With DFT-PBE, we obtain for a (111)-oriented face-centered cubic Au surface (12.0-Å-thick slab) a density of states within about 0.2 eV of the Fermi energy of 0.312 states/eV per atom.